Calculated properties

CaTiF6, slab cut parallel to the (001) plane, approximately 8 Å thick / TASK / electron affinity (EA): 4.07 eV
AlP(001) in No. 136, 3.9 Å thin film / rSCAN / electron affinity (EA): 3.58 eV